Hf4N5 [I4/m], face: (1 3 0), rich: N; DFT (r2SCAN); surface formation energy of the most stable termination of the (130) facet at the upper limit of the nitrogen chemical potential: 1.39 J/m2; WF of the (130) termination with the lowest surface energy at the N-rich chemical potential limit: 2.62 eV